Calculated properties

RbPb2Ta3O10 (P4/mmm) was studied in r2SCAN, where its electron effective mass in the ab plane equals 0.31 m₀.
Within r2SCAN+rVV10, KCl2 (C2/m) is found to have a me* at 9° from [10−1] of 0.81 m₀ and an effective mass of electrons along the crystallographic b axis of 11 m₀.
Within r2SCAN, AgGeTeO6 (C2/c) is found to have a me* at 20° from [101] of 1.4 m₀, a me* at 15° from [10−1] of 8.1 m₀ and an effective mass of electrons along the crystallographic b axis of 12 m₀.
Within r2SCAN+U, TlHg2UI6 (R-3) is found to have an electron effective mass in the ab plane of 3.5 m₀ and an effective electron mass in the c direction of 4.3 m₀.
KTe2F9 (P-1) was studied in r2SCAN+rVV10, where its effective electron mass at 6° to the a* axis equals 5.4 m₀, its electron effective mass at 19° from the b axis equals 10 m₀ and its electron effective mass at 20° from the normal to the ab plane equals 22 m₀.
Na4Y3TiS8 (R-3m) was studied in r2SCAN, where its electron effective mass in the ab plane equals 3.2 m₀ and its effective electron mass in the c direction equals 2.8 m₀.
Within r2SCAN, Sr2PN3 (Cmcm) is found to have an electron m* (∥ a) of 0.48 m₀, an effective mass of electrons along the crystallographic b axis of 0.94 m₀ and an effective electron mass in the c direction of 1.1 m₀.
CsAuBr2 (R-3m) was studied in r2SCAN+rVV10, where its electron effective mass in the ab plane equals 0.86 m₀ and its effective electron mass in the c direction equals 0.51 m₀.
CsMnRu2O8 (P-1) was studied in r2SCAN, where its me* at 14° from [1−10] equals 2.6 m₀, its me* at 12° from [110] equals 5.4 m₀ and its me* (⊥ ab) equals 46 m₀.
FrHoCdSe3 (Cmcm) was studied in r2SCAN+rVV10, where its effective electron mass in the c direction equals 0.24 m₀, its electron m* (∥ a) equals 0.26 m₀ and its effective mass of electrons along the crystallographic b axis equals 0.29 m₀.
Ba2LaInTe5 (Cmc2_1) was studied in r2SCAN+rVV10, where its electron m* (∥ a) equals 0.15 m₀, its effective electron mass in the c direction equals 0.25 m₀ and its effective mass of electrons along the crystallographic b axis equals 0.80 m₀.
Cs2IF7 (C2/c) was studied in r2SCAN, where its effective electron mass in the c direction equals 2.4 m₀, its effective mass of electrons along the crystallographic b axis equals 9.4 m₀ and its electron effective mass perpendicular to the bc plane equals 27 m₀.
K2Zr(BO3)2 (R-3m) was studied in r2SCAN, where its electron effective mass in the ab plane equals 0.99 m₀ and its effective electron mass in the c direction equals 1.9 m₀.
Li2VF6 (P4_2/mnm) was studied in r2SCAN+U, where its electron effective mass in the ab plane equals 13 m₀.
MgV4O4(PO4)4 (P-1) was studied in r2SCAN+U, where its me* at 8° from [110] equals 3.1 m₀, its me* at 12° from [1−10] equals 4.5 m₀ and its electron effective mass at 2° from the normal to the ab plane equals 34 m₀.
Within r2SCAN+U, CaMnTi(PO4)3 (Cc) is found to have an effective electron mass at 2° to the a* axis of 0.78 m₀, an electron effective mass along a direction 2° from [001] of 3.1 m₀ and an effective mass of electrons along the crystallographic b axis of 5.0 m₀.
Rb4NaPa3Se8 (R-3m) was studied in r2SCAN+rVV10, where its electron effective mass in the ab plane equals 6.1 m₀ and its effective electron mass in the c direction equals 5.6 m₀.
LaAsS (Pnma) was studied in r2SCAN, where its electron m* (∥ a) equals 0.11 m₀, its effective mass of electrons along the crystallographic b axis equals 0.61 m₀ and its effective electron mass in the c direction equals 5.3 m₀.
RbCr2Cl6 (P-31m) was studied in r2SCAN+U+rVV10, where its electron effective mass in the ab plane equals 9.4 m₀ and its effective electron mass in the c direction equals 33 m₀.
Within r2SCAN, Sr2CeZnS5 (Cmc21) is found to have an electron m* (∥ a) of 13 m₀.
C9H6OS (Pc) was studied in r2SCAN+rVV10, where its electron effective mass along a direction 2° from [001] equals 3.9 m₀, its effective electron mass at 2° to the a* axis equals 7.9 m₀ and its effective mass of electrons along the crystallographic b axis equals 8.3 m₀.
BiS2 (P21) was studied in r2SCAN+rVV10, where its effective mass of electrons along the crystallographic b axis equals 0.16 m₀, its me* (4° from [100]) equals 0.41 m₀ and its electron effective mass at 4° from the normal to the ab plane equals 0.45 m₀.
Zn2(AsO4)(OH) (Pnnm) was studied in r2SCAN, where its effective electron mass in the c direction equals 0.35 m₀, its effective mass of electrons along the crystallographic b axis equals 0.37 m₀ and its electron m* (∥ a) equals 0.40 m₀.
Within r2SCAN+rVV10, C2H8Cl2N4O2Zn (P-1) is found to have a me* at 15° from [1−1−1] of 0.60 m₀, a me* (24° from [100]) of 0.66 m₀ and an electron effective mass at 26° from the b axis of 0.80 m₀.